Calculated properties

[HSE06] stibnite Sb2S3, rhenium replacing antimony (Re_Sb), Wyckoff position 4c, coordinated by 6 S at an average distance of 2.84 Å (remark: this charge state isn't settled): shortest Re–S bond length, q = -3 = 2.34 Å, Δr(Re) from the lattice site, q = -3 = 0.12 Å